Relaxed structures from a DFT study of the reaction Al-O-H* + AlMe3 → Al-O-AlMe2* + CH4 (next cycle's ligand exchange; following O-H* + AlMe3 → O-AlMe2* + CH4 and then O-AlMe2* + H2O → O-AlMe(OH)* + CH4 and then O-AlMe(OH)* + H2O → O-Al(OH)2* + CH4; the grafted Al is bonded to one O and one OH of the surface) on α-cristobalite SiO2(101) with 4.9 single silanols per nm²

They can include metastable forms, forms that only their symmetry keeps from distorting, and reference structures, such as a clean host or a free molecule. Many lattices were held, and may come from another functional. Learned potentials proposed many of the starting structures, and made any amorphous part.

A slab (1 Al, 17 H, 66 O and 32 Si atoms), relaxed in r2SCAN+rVV10 with the first 40 atoms held:
116
Lattice="12.8567 0 0 -2.0524 12.6918 0 0 0 27.5" pbc="T T F"
H 7.08 2.814 6
H 3.353 5.987 6
H -0.375 9.16 6
H 8.755 12.333 6
H 1.73 0.184 6.474
H 10.859 3.357 6.474
H 7.132 6.53 6.474
H 3.405 9.703 6.474
O 5.86 1.102 7.332
O 2.133 4.275 7.332
O 11.262 7.448 7.332
O 7.535 10.621 7.332
Si 6.589 2.542 7.355
Si 2.862 5.715 7.355
Si -0.866 8.888 7.355
Si 8.264 12.061 7.355
Si 2.254 0.294 7.843
O 9.266 0.518 7.774
Si 11.383 3.467 7.843
O 5.539 3.691 7.774
Si 7.656 6.64 7.843
O 1.812 6.864 7.774
Si 3.929 9.813 7.843
O 10.942 10.037 7.774
O 0 2.816 7.898
O 9.129 5.989 7.898
O 5.402 9.162 7.898
O 1.675 12.335 7.898
Si 5.232 0.017 8.345
O 2.383 1.84 8.29
Si 1.505 3.19 8.345
O 11.512 5.013 8.29
Si 10.634 6.363 8.345
O 7.785 8.186 8.29
Si 6.907 9.536 8.345
O 4.058 11.358 8.29
O 7.806 2.577 8.414
O 4.078 5.75 8.414
O 0.351 8.923 8.414
O 9.48 12.096 8.414
Si 1.645 8.062 8.845
Si 9.107 1.72 8.855
O 10.409 2.674 8.867
Si 5.377 4.896 8.862
O 6.684 5.846 8.865
O 2.954 9.013 8.869
Si 10.782 11.238 8.852
O -0.775 12.197 8.864
O 5.24 0.676 9.819
O 1.542 3.825 9.827
O 10.651 7.003 9.825
O 6.956 10.151 9.836
O 1.391 7.444 10.314
O 10.599 10.657 10.346
O 8.924 1.15 10.363
O 5.181 4.384 10.384
O 0.069 2.162 11.226
O 9.212 5.326 11.243
O 5.515 8.461 11.25
O 1.741 11.672 11.191
Si 4.55 0.406 11.251
Si 0.869 3.572 11.267
Si 9.99 6.751 11.271
Si 6.312 9.869 11.282
O 3.561 1.61 11.644
O -0.151 4.781 11.593
O 8.97 7.952 11.62
O 5.275 11.081 11.593
Si 1.898 7.659 11.831
Si 9.408 1.359 11.898
Si 5.635 4.564 11.934
Si 11.094 10.869 11.876
O 3.368 7.011 12.008
O 7.116 3.962 12.15
O -0.297 10.244 12.111
O 10.877 0.762 12.163
O 2.067 9.223 12.166
O -1.647 12.439 12.24
O 9.469 2.916 12.304
Si 1.259 10.618 12.347
O 5.755 0.406 12.351
Si 12.437 1.123 12.378
O 2.01 3.576 12.411
Si 8.665 4.316 12.393
O 5.722 6.113 12.414
O 11.155 6.761 12.391
Si 4.865 7.484 12.373
O 7.442 9.901 12.432
Si 5.031 12.26 12.649
Si -0.387 5.894 12.748
O 8.356 0.528 12.833
Si 3.334 2.727 12.81
O 0.88 6.901 12.836
Si 8.799 9.07 12.791
O 10.03 10.114 12.825
O 4.606 3.729 12.856
O 4.949 8.363 13.747
O -0.169 1.806 13.837
O 1.617 11.248 13.762
O 8.872 5.014 13.85
O 4.619 11.486 14.093
H 0.739 1.745 14.174
O 2.994 2.06 14.235
H 9.783 5.055 14.176
O -0.725 5.164 14.164
O 8.684 8.38 14.246
H 5.047 10.623 14.25
H -0.38 4.272 14.294
H 8.46 7.444 14.284
H 4.285 8.305 14.445
H 3.626 1.456 14.701
Al 2.88 11.457 14.906
O 4.69 0.36 15.527
O 3.309 10.062 15.82
H 5.222 0.747 16.222
H 2.711 9.64 16.436

A slab (2 Al, 3 C, 26 H, 66 O and 32 Si atoms), relaxed in r2SCAN+rVV10 with the first 40 atoms held:
129
Lattice="12.8567 0 0 -2.0524 12.6918 0 0 0 27.5" pbc="T T F"
H 7.08 2.814 6
H 3.353 5.987 6
H -0.375 9.16 6
H 8.755 12.333 6
H 1.73 0.184 6.474
H 10.859 3.357 6.474
H 7.132 6.53 6.474
H 3.405 9.703 6.474
O 5.86 1.102 7.332
O 2.133 4.275 7.332
O 11.262 7.448 7.332
O 7.535 10.621 7.332
Si 6.589 2.542 7.355
Si 2.862 5.715 7.355
Si -0.866 8.888 7.355
Si 8.264 12.061 7.355
Si 2.254 0.294 7.843
O 9.266 0.518 7.774
Si 11.383 3.467 7.843
O 5.539 3.691 7.774
Si 7.656 6.64 7.843
O 1.812 6.864 7.774
Si 3.929 9.813 7.843
O 10.942 10.037 7.774
O 0 2.816 7.898
O 9.129 5.989 7.898
O 5.402 9.162 7.898
O 1.675 12.335 7.898
Si 5.232 0.017 8.345
O 2.383 1.84 8.29
Si 1.505 3.19 8.345
O 11.512 5.013 8.29
Si 10.634 6.363 8.345
O 7.785 8.186 8.29
Si 6.907 9.536 8.345
O 4.058 11.358 8.29
O 7.806 2.577 8.414
O 4.078 5.75 8.414
O 0.351 8.923 8.414
O 9.48 12.096 8.414
Si 9.105 1.718 8.859
O 10.408 2.675 8.867
Si 5.379 4.89 8.85
O 6.677 5.852 8.868
Si 1.652 8.064 8.852
O 2.955 9.02 8.868
Si 10.783 11.239 8.861
O -0.774 12.197 8.865
O 5.241 0.693 9.802
O 1.522 3.835 9.824
O 10.65 7.006 9.825
O 6.888 10.185 9.825
O 5.192 4.294 10.343
O 1.469 7.467 10.344
O 8.914 1.154 10.363
O 10.621 10.678 10.372
Si 4.561 0.476 11.241
O 9.146 5.39 11.25
O 1.714 11.755 11.234
O 0.033 2.208 11.252
Si 0.831 3.617 11.261
Si 9.958 6.793 11.262
O 5.429 8.593 11.314
Si 6.229 10.01 11.285
O 3.534 1.687 11.555
O -0.174 4.844 11.573
O 8.961 8.024 11.574
O 5.227 11.224 11.626
Si 9.368 1.389 11.905
Si 5.647 4.53 11.878
Si 1.907 7.725 11.882
Si 11.075 10.907 11.918
O 10.837 0.779 12.174
O 9.5 2.964 12.246
O 7.113 3.937 12.178
O 5.766 6.114 12.186
O 3.375 7.113 12.195
O 2.044 9.298 12.189
O -0.306 10.331 12.216
O 5.736 0.552 12.341
O -1.697 12.48 12.28
Si 12.383 1.166 12.396
O 1.981 3.646 12.403
Si 8.661 4.334 12.389
O 11.11 6.803 12.4
Si 4.93 7.472 12.364
O 7.417 10.02 12.381
Si 1.258 10.703 12.393
Si 3.309 2.779 12.73
Si -0.416 5.946 12.74
Si 8.724 9.137 12.731
O 4.574 3.787 12.835
O 0.842 6.963 12.836
O 10.011 10.109 12.85
Si 4.97 12.349 12.784
O 8.312 0.635 12.87
O 1.696 11.327 13.807
O -0.235 1.864 13.853
O 8.901 5.011 13.854
O 5.186 8.038 13.894
O 2.98 2.024 14.138
O -0.749 5.196 14.147
H 6.114 8.204 14.138
O 8.31 8.39 14.124
H 0.672 1.814 14.188
H 9.814 4.981 14.176
O 4.594 11.656 14.178
H 3.324 1.129 14.254
H -0.404 4.302 14.266
H 8.731 7.544 14.319
H 4.068 8.782 14.713
Al 3.092 11.083 14.796
O 3.311 9.303 15.123
H 0.338 9.541 15.677
H 3.126 9.014 16.055
H -0.414 11.017 16.27
O 2.748 11.633 16.439
C 0.13 10.119 16.588
H 3.335 12.254 16.879
H -0.578 9.516 17.172
H 2.824 7.975 17.386
Al 1.733 10.528 17.659
C 2.889 8.904 17.973
H 3.952 9.105 18.159
H 2.487 8.585 18.946
H 1.17 12.634 19.052
C 1.665 11.676 19.249
H 2.663 11.906 19.647
H 1.113 11.206 20.071

A slab (2 Al, 3 C, 26 H, 66 O and 32 Si atoms), relaxed in r2SCAN+rVV10 with the first 40 atoms held:
129
Lattice="12.8567 0 0 -2.0524 12.6918 0 0 0 27.5" pbc="T T F"
H 7.08 2.814 6
H 3.353 5.987 6
H -0.375 9.16 6
H 8.755 12.333 6
H 1.73 0.184 6.474
H 10.859 3.357 6.474
H 7.132 6.53 6.474
H 3.405 9.703 6.474
O 5.86 1.102 7.332
O 2.133 4.275 7.332
O 11.262 7.448 7.332
O 7.535 10.621 7.332
Si 6.589 2.542 7.355
Si 2.862 5.715 7.355
Si -0.866 8.888 7.355
Si 8.264 12.061 7.355
Si 2.254 0.294 7.843
O 9.266 0.518 7.774
Si 11.383 3.467 7.843
O 5.539 3.691 7.774
Si 7.656 6.64 7.843
O 1.812 6.864 7.774
Si 3.929 9.813 7.843
O 10.942 10.037 7.774
O 0 2.816 7.898
O 9.129 5.989 7.898
O 5.402 9.162 7.898
O 1.675 12.335 7.898
Si 5.232 0.017 8.345
O 2.383 1.84 8.29
Si 1.505 3.19 8.345
O 11.512 5.013 8.29
Si 10.634 6.363 8.345
O 7.785 8.186 8.29
Si 6.907 9.536 8.345
O 4.058 11.358 8.29
O 7.806 2.577 8.414
O 4.078 5.75 8.414
O 0.351 8.923 8.414
O 9.48 12.096 8.414
Si 9.104 1.718 8.857
O 10.408 2.674 8.864
Si 5.378 4.891 8.851
O 6.679 5.849 8.865
Si 1.651 8.064 8.852
O 2.954 9.019 8.865
Si 10.783 11.239 8.856
O -0.776 12.199 8.863
O 5.255 0.702 9.794
O 1.534 3.833 9.826
O 10.656 7.013 9.82
O 6.885 10.173 9.83
O 5.187 4.3 10.343
O 1.454 7.473 10.343
O 8.915 1.152 10.36
O 10.621 10.672 10.364
Si 4.575 0.464 11.227
O 0.032 2.204 11.231
O 9.147 5.393 11.23
O 1.743 11.736 11.206
Si 0.842 3.607 11.26
Si 9.961 6.795 11.254
Si 6.239 10.003 11.3
O 5.441 8.59 11.351
O 3.532 1.667 11.531
O -0.159 4.833 11.579
O 8.969 8.026 11.576
O 5.248 11.231 11.633
Si 9.37 1.394 11.899
Si 5.644 4.538 11.878
Si 1.915 7.719 11.877
Si 11.089 10.906 11.9
O 10.839 0.782 12.168
O 9.508 2.972 12.23
O 7.114 3.937 12.16
O 5.761 6.113 12.207
O 3.375 7.086 12.15
O 2.058 9.29 12.197
O -0.288 10.336 12.19
O 5.745 0.556 12.33
O -1.685 12.481 12.257
Si 12.387 1.162 12.375
O 1.981 3.602 12.417
Si 8.66 4.338 12.368
O 11.114 6.792 12.391
Si 4.917 7.475 12.405
O 7.443 10.026 12.383
Si 1.278 10.7 12.379
Si 3.326 2.748 12.716
Si -0.408 5.944 12.733
Si 8.746 9.14 12.736
O 4.577 3.768 12.826
O 0.846 6.961 12.833
O 10.034 10.116 12.844
Si 4.977 12.355 12.787
O 8.315 0.654 12.872
O -0.219 1.854 13.837
O 8.899 5.019 13.834
O 1.7 11.351 13.786
O 5.091 8.024 13.931
H 3.34 1.028 14.129
H 0.703 1.836 14.134
O 3.044 1.95 14.119
H 9.815 5.008 14.147
O -0.747 5.198 14.145
O 8.391 8.4 14.147
H 5.991 8.25 14.206
O 4.598 11.689 14.188
H -0.413 4.299 14.257
H 8.709 7.497 14.266
Al 3.104 11.047 14.79
H 3.703 8.832 15.192
O 3.149 9.525 15.57
H -0.635 11.362 15.972
H 0.368 9.921 16.066
O 2.699 12.146 16.234
H 5.418 0.123 16.423
C -0.026 10.757 16.652
H -0.699 10.349 17.413
Al 1.405 11.793 17.422
H 2.689 9.872 17.693
H 3.139 1.33 18.587
C 2.6 9.869 18.792
C 3.517 0.351 18.902
H 2.844 8.842 19.067
H 1.59 10.064 19.163
H 4.529 0.512 19.288
H 3.314 10.548 19.255
H 2.897 0.029 19.744

A slab (2 Al, 3 C, 26 H, 66 O and 32 Si atoms), relaxed in r2SCAN+rVV10 with the first 40 atoms held:
129
Lattice="12.8567 0 0 -2.0524 12.6918 0 0 0 27.5" pbc="T T F"
H 7.08 2.814 6
H 3.353 5.987 6
H -0.375 9.16 6
H 8.755 12.333 6
H 1.73 0.184 6.474
H 10.859 3.357 6.474
H 7.132 6.53 6.474
H 3.405 9.703 6.474
O 5.86 1.102 7.332
O 2.133 4.275 7.332
O 11.262 7.448 7.332
O 7.535 10.621 7.332
Si 6.589 2.542 7.355
Si 2.862 5.715 7.355
Si -0.866 8.888 7.355
Si 8.264 12.061 7.355
Si 2.254 0.294 7.843
O 9.266 0.518 7.774
Si 11.383 3.467 7.843
O 5.539 3.691 7.774
Si 7.656 6.64 7.843
O 1.812 6.864 7.774
Si 3.929 9.813 7.843
O 10.942 10.037 7.774
O 0 2.816 7.898
O 9.129 5.989 7.898
O 5.402 9.162 7.898
O 1.675 12.335 7.898
Si 5.232 0.017 8.345
O 2.383 1.84 8.29
Si 1.505 3.19 8.345
O 11.512 5.013 8.29
Si 10.634 6.363 8.345
O 7.785 8.186 8.29
Si 6.907 9.536 8.345
O 4.058 11.358 8.29
O 7.806 2.577 8.414
O 4.078 5.75 8.414
O 0.351 8.923 8.414
O 9.48 12.096 8.414
Si 5.381 4.893 8.847
Si 1.65 8.063 8.846
Si 9.102 1.717 8.856
O 10.408 2.67 8.865
O 6.679 5.855 8.865
O 2.954 9.017 8.868
Si 10.782 11.238 8.858
O -0.775 12.196 8.865
O 5.229 0.705 9.798
O 1.531 3.799 9.841
O 10.673 7.015 9.819
O 6.9 10.183 9.826
O 5.212 4.32 10.346
O 1.457 7.437 10.325
O 8.883 1.148 10.353
O 10.61 10.665 10.363
O 9.242 5.335 11.226
O 1.752 11.738 11.22
Si 4.582 0.471 11.253
O 0.06 2.186 11.317
Si 0.887 3.579 11.303
Si 10.009 6.761 11.261
O 5.459 8.578 11.312
Si 6.265 9.99 11.293
O 3.557 1.666 11.618
O -0.111 4.815 11.612
O 8.978 7.958 11.595
O 5.264 11.195 11.659
Si 1.94 7.689 11.845
Si 9.397 1.348 11.878
Si 5.707 4.55 11.869
Si 11.099 10.858 11.899
O 10.859 0.692 12.052
O 7.175 3.939 12.125
O 3.408 7.062 12.121
O 2.098 9.263 12.136
O -0.272 10.274 12.136
O 9.555 2.916 12.248
O 5.833 6.13 12.217
O 5.786 0.534 12.32
Si 1.288 10.656 12.342
O -1.674 12.422 12.303
Si 12.384 1.1 12.395
O 2.039 3.601 12.438
Si 8.727 4.296 12.367
O 11.168 6.788 12.392
Si 4.946 7.461 12.356
O 7.463 9.982 12.378
Si 8.758 9.086 12.739
Si 3.4 2.784 12.791
O 4.642 3.818 12.825
Si -0.363 5.935 12.754
O 0.897 6.954 12.842
O 10.058 10.045 12.843
Si 5.007 12.339 12.793
O 8.362 0.606 12.875
O 8.954 4.986 13.828
O 1.679 11.232 13.781
O 12.568 1.778 13.864
O 5.103 8.061 13.893
O 8.358 8.361 14.146
H 9.859 4.945 14.171
O -0.704 5.222 14.179
H 6.019 8.206 14.186
O 4.61 11.682 14.2
O 3.36 2.136 14.269
H 8.728 7.485 14.311
H -0.28 4.375 14.364
H 2.726 1.441 14.477
H 0.036 1.209 14.58
H 4.026 8.893 14.757
Al 3.064 11.227 14.796
H -0.424 12.435 14.867
O 3.392 9.475 15.279
H 2.659 8.965 15.661
H 0.661 9.373 15.669
C -0.551 12.661 15.935
H 1.587 1.05 16.113
H -1.574 12.369 16.208
O 2.501 12.015 16.267
C 0.677 9.668 16.729
H 3.06 12.589 16.796
Al 0.773 11.638 17.026
H -0.253 9.257 17.142
H 1.478 9.119 17.25
H 3.348 0.633 18.927
C 1.027 12.261 18.875
H 1.812 11.709 19.406
H 0.119 12.154 19.479

A slab (2 Al, 3 C, 26 H, 66 O and 32 Si atoms), relaxed in r2SCAN+rVV10 with the first 40 atoms held:
129
Lattice="12.8567 0 0 -2.0524 12.6918 0 0 0 27.5" pbc="T T F"
H 7.08 2.814 6
H 3.353 5.987 6
H -0.375 9.16 6
H 8.755 12.333 6
H 1.73 0.184 6.474
H 10.859 3.357 6.474
H 7.132 6.53 6.474
H 3.405 9.703 6.474
O 5.86 1.102 7.332
O 2.133 4.275 7.332
O 11.262 7.448 7.332
O 7.535 10.621 7.332
Si 6.589 2.542 7.355
Si 2.862 5.715 7.355
Si -0.866 8.888 7.355
Si 8.264 12.061 7.355
Si 2.254 0.294 7.843
O 9.266 0.518 7.774
Si 11.383 3.467 7.843
O 5.539 3.691 7.774
Si 7.656 6.64 7.843
O 1.812 6.864 7.774
Si 3.929 9.813 7.843
O 10.942 10.037 7.774
O 0 2.816 7.898
O 9.129 5.989 7.898
O 5.402 9.162 7.898
O 1.675 12.335 7.898
Si 5.232 0.017 8.345
O 2.383 1.84 8.29
Si 1.505 3.19 8.345
O 11.512 5.013 8.29
Si 10.634 6.363 8.345
O 7.785 8.186 8.29
Si 6.907 9.536 8.345
O 4.058 11.358 8.29
O 7.806 2.577 8.414
O 4.078 5.75 8.414
O 0.351 8.923 8.414
O 9.48 12.096 8.414
Si 5.381 4.894 8.845
Si 1.65 8.062 8.846
Si 9.103 1.718 8.857
O 10.408 2.672 8.866
O 6.679 5.855 8.865
O 2.953 9.018 8.868
Si 10.782 11.238 8.86
O -0.775 12.196 8.865
O 5.229 0.7 9.801
O 1.528 3.806 9.838
O 10.672 7.017 9.819
O 6.899 10.19 9.822
O 5.212 4.32 10.345
O 1.463 7.427 10.322
O 8.892 1.154 10.357
O 10.611 10.665 10.364
O 9.231 5.352 11.231
O 1.733 11.761 11.242
Si 4.576 0.485 11.257
O 0.063 2.198 11.327
Si 0.879 3.594 11.297
Si 10.004 6.775 11.261
O 5.439 8.604 11.306
Si 6.256 10.01 11.287
O 3.566 1.701 11.601
O -0.123 4.828 11.602
O 8.976 7.975 11.589
O 5.261 11.22 11.65
Si 1.936 7.695 11.843
Si 9.399 1.361 11.885
Si 5.709 4.573 11.863
Si 11.095 10.867 11.903
O 10.863 0.717 12.075
O 7.17 3.954 12.139
O 3.405 7.074 12.14
O 2.089 9.272 12.111
O -0.281 10.277 12.148
O 9.55 2.932 12.248
O 5.837 6.154 12.192
O 5.779 0.554 12.327
O -1.675 12.431 12.294
Si 12.393 1.111 12.415
O 2.041 3.639 12.424
Si 8.724 4.311 12.372
O 11.16 6.799 12.395
Si 4.944 7.481 12.35
O 7.451 9.994 12.376
Si 1.279 10.661 12.352
Si -0.369 5.942 12.75
Si 8.75 9.102 12.734
Si 3.397 2.815 12.764
O 4.638 3.858 12.834
O 0.891 6.961 12.84
O 10.048 10.06 12.846
Si 5.002 12.357 12.793
O 8.356 0.626 12.878
O 8.952 4.997 13.836
O 1.684 11.2 13.797
O -0.282 1.773 13.887
O 5.128 8.066 13.89
O 8.34 8.37 14.136
O 3.267 2.051 14.184
H 9.859 4.96 14.173
O -0.701 5.215 14.17
H 6.05 8.218 14.163
O 4.609 11.692 14.198
H -0.321 4.341 14.319
H 8.724 7.501 14.307
H 0.193 1.247 14.554
H 4.06 8.894 14.759
Al 3.07 11.218 14.801
H -0.488 12.377 14.928
H 3.627 2.46 14.972
O 3.426 9.471 15.286
H 0.693 9.303 15.623
H 2.686 8.958 15.654
C -0.603 12.573 16.001
H 1.553 0.96 16.169
O 2.494 11.986 16.279
H -1.617 12.279 16.303
C 0.697 9.574 16.689
Al 0.755 11.544 17.021
H 3.092 12.307 16.959
H -0.228 9.139 17.086
H 1.503 9.029 17.206
C 1.076 12.1 18.887
H 3.394 0.471 18.97
H 1.878 11.532 19.377
H 0.187 11.967 19.516

A slab (2 Al, 3 C, 26 H, 66 O and 32 Si atoms), relaxed in r2SCAN+rVV10 with the first 40 atoms held:
129
Lattice="12.8567 0 0 -2.0524 12.6918 0 0 0 27.5" pbc="T T F"
H 7.08 2.814 6
H 3.353 5.987 6
H -0.375 9.16 6
H 8.755 12.333 6
H 1.73 0.184 6.474
H 10.859 3.357 6.474
H 7.132 6.53 6.474
H 3.405 9.703 6.474
O 5.86 1.102 7.332
O 2.133 4.275 7.332
O 11.262 7.448 7.332
O 7.535 10.621 7.332
Si 6.589 2.542 7.355
Si 2.862 5.715 7.355
Si -0.866 8.888 7.355
Si 8.264 12.061 7.355
Si 2.254 0.294 7.843
O 9.266 0.518 7.774
Si 11.383 3.467 7.843
O 5.539 3.691 7.774
Si 7.656 6.64 7.843
O 1.812 6.864 7.774
Si 3.929 9.813 7.843
O 10.942 10.037 7.774
O 0 2.816 7.898
O 9.129 5.989 7.898
O 5.402 9.162 7.898
O 1.675 12.335 7.898
Si 5.232 0.017 8.345
O 2.383 1.84 8.29
Si 1.505 3.19 8.345
O 11.512 5.013 8.29
Si 10.634 6.363 8.345
O 7.785 8.186 8.29
Si 6.907 9.536 8.345
O 4.058 11.358 8.29
O 7.806 2.577 8.414
O 4.078 5.75 8.414
O 0.351 8.923 8.414
O 9.48 12.096 8.414
Si 5.381 4.891 8.848
Si 1.653 8.064 8.849
Si 9.102 1.718 8.854
O 10.409 2.67 8.867
O 6.679 5.853 8.865
O 2.953 9.021 8.865
Si 10.783 11.238 8.859
O -0.777 12.2 8.865
O 5.209 0.693 9.803
O 1.516 3.816 9.834
O 10.662 7.02 9.818
O 6.916 10.192 9.817
O 5.21 4.301 10.342
O 1.486 7.449 10.336
O 8.881 1.151 10.351
O 10.626 10.665 10.366
O 9.227 5.36 11.242
Si 4.566 0.514 11.27
O 0.072 2.221 11.347
Si 0.871 3.631 11.297
Si 9.989 6.788 11.26
O 5.439 8.618 11.301
Si 6.248 10.027 11.272
O 1.704 11.803 11.306
O 3.567 1.744 11.602
O -0.135 4.86 11.601
O 8.961 7.991 11.585
O 5.258 11.253 11.581
Si 9.372 1.357 11.881
Si 5.706 4.563 11.861
Si 1.953 7.733 11.86
Si 11.092 10.877 11.909
O 10.84 0.706 12.072
O 7.169 3.95 12.139
O 5.836 6.149 12.146
O 2.087 9.312 12.127
O 9.543 2.926 12.241
O 3.417 7.114 12.175
O -0.288 10.304 12.202
O 5.78 0.582 12.325
O -1.694 12.449 12.288
Si 12.364 1.122 12.385
O 2.029 3.681 12.424
Si 8.721 4.309 12.376
O 11.147 6.829 12.392
Si 4.97 7.487 12.352
O 7.437 10.022 12.369
Si 1.274 10.69 12.414
Si -0.374 5.988 12.743
Si 8.73 9.123 12.726
Si 3.382 2.85 12.777
O 4.643 3.855 12.846
O 0.89 6.994 12.833
O 10.031 10.078 12.844
Si 4.983 12.345 12.766
O 8.344 0.613 12.879
O 8.958 4.981 13.842
O 12.56 1.8 13.865
O 5.225 8.042 13.885
O 1.679 11.208 13.873
H 6.154 8.2 14.134
O 8.31 8.399 14.13
O 4.591 11.605 14.122
O 3.232 2.173 14.244
H 9.87 4.961 14.169
O -0.719 5.283 14.172
H 8.724 7.555 14.342
H 2.382 1.753 14.413
H -0.184 4.527 14.435
H 12.128 1.358 14.602
H 4.136 8.798 14.776
Al 3.114 11.066 14.821
O 3.395 9.307 15.221
H 3.326 9.066 16.186
O 2.852 11.609 16.48
H 5.842 10.336 16.699
H 2.335 12.391 16.685
H 3.436 8.032 17.605
C 5.568 10.818 17.647
H 5.962 11.84 17.595
H 1.835 8.778 17.736
C 2.889 8.895 18.017
Al 3.635 10.774 18.027
H 6.14 10.301 18.428
H 2.916 8.696 19.099
H 5.195 0.241 19.382
H 1.777 11.822 19.505
C 2.873 11.873 19.468
H 3.223 11.553 20.456

A slab (2 Al, 3 C, 26 H, 66 O and 32 Si atoms), relaxed in r2SCAN+rVV10 with the first 40 atoms held:
129
Lattice="12.8567 0 0 -2.0524 12.6918 0 0 0 27.5" pbc="T T F"
H 7.08 2.814 6
H 3.353 5.987 6
H -0.375 9.16 6
H 8.755 12.333 6
H 1.73 0.184 6.474
H 10.859 3.357 6.474
H 7.132 6.53 6.474
H 3.405 9.703 6.474
O 5.86 1.102 7.332
O 2.133 4.275 7.332
O 11.262 7.448 7.332
O 7.535 10.621 7.332
Si 6.589 2.542 7.355
Si 2.862 5.715 7.355
Si -0.866 8.888 7.355
Si 8.264 12.061 7.355
Si 2.254 0.294 7.843
O 9.266 0.518 7.774
Si 11.383 3.467 7.843
O 5.539 3.691 7.774
Si 7.656 6.64 7.843
O 1.812 6.864 7.774
Si 3.929 9.813 7.843
O 10.942 10.037 7.774
O 0 2.816 7.898
O 9.129 5.989 7.898
O 5.402 9.162 7.898
O 1.675 12.335 7.898
Si 5.232 0.017 8.345
O 2.383 1.84 8.29
Si 1.505 3.19 8.345
O 11.512 5.013 8.29
Si 10.634 6.363 8.345
O 7.785 8.186 8.29
Si 6.907 9.536 8.345
O 4.058 11.358 8.29
O 7.806 2.577 8.414
O 4.078 5.75 8.414
O 0.351 8.923 8.414
O 9.48 12.096 8.414
Si 1.649 8.062 8.848
Si 9.107 1.72 8.857
O 10.408 2.677 8.864
Si 5.378 4.892 8.853
O 6.679 5.85 8.864
O 2.952 9.019 8.866
Si 10.783 11.238 8.858
O -0.775 12.197 8.864
O 5.211 0.695 9.803
O 1.529 3.851 9.813
O 10.678 7.017 9.814
O 6.891 10.163 9.839
O 1.447 7.438 10.324
O 8.94 1.16 10.366
O 5.193 4.314 10.351
O 10.617 10.665 10.362
O 0.073 2.203 11.239
O 9.147 5.402 11.206
Si 9.969 6.797 11.237
Si 4.553 0.497 11.258
Si 0.85 3.626 11.252
O 5.405 8.606 11.348
Si 6.238 9.997 11.307
O 1.736 11.762 11.291
O 8.973 8.032 11.53
O 3.537 1.705 11.605
O -0.184 4.833 11.558
O 5.279 11.249 11.646
Si 9.41 1.419 11.898
Si 5.651 4.56 11.886
Si 1.908 7.693 11.853
Si 11.092 10.895 11.9
O 3.367 7.063 12.143
O 2.054 9.266 12.142
O 10.876 0.815 12.19
O 9.526 2.998 12.228
O 7.124 3.958 12.163
O 5.777 6.14 12.212
O -0.295 10.3 12.185
O 5.764 0.583 12.323
O -1.674 12.466 12.253
Si 12.436 1.167 12.392
O 1.997 3.681 12.387
Si 8.669 4.358 12.358
O 11.104 6.795 12.391
Si 4.899 7.482 12.403
O 7.426 9.983 12.414
Si 1.271 10.661 12.401
Si -0.419 5.936 12.722
Si 8.756 9.112 12.717
Si 3.312 2.813 12.778
O 0.839 6.95 12.823
O 10.021 10.113 12.841
Si 5.007 12.397 12.768
O 8.354 0.677 12.872
O 4.596 3.804 12.85
O -0.144 1.85 13.848
O 8.922 5.063 13.813
O 5.062 8.049 13.929
O 1.662 11.184 13.858
H 0.782 1.83 14.146
H 9.838 5.021 14.131
O -0.76 5.191 14.133
H 8.722 7.381 14.14
O 8.454 8.311 14.11
O 2.927 2.141 14.193
H 5.981 8.191 14.196
O 4.604 11.769 14.185
H -0.386 4.311 14.27
H 3.537 1.543 14.7
Al 2.976 11.735 14.817
H 7.519 11.108 15.35
H 5.917 10.501 15.469
O 4.543 0.518 15.589
H 3.028 9.514 15.678
H 7.293 9.433 15.932
H 5.192 1.066 16.033
O 3.273 10.376 16.041
C 6.903 10.447 15.963
H 6.934 10.837 16.984
H 5.046 7.885 17.141
H 7.189 0.202 17.185
Al 4.631 10.398 17.221
C 4.985 8.637 17.935
C 4.779 12.189 17.944
H 3.811 12.556 18.301
H 5.922 8.593 18.497
H 4.188 8.317 18.615
H 5.48 12.247 18.783
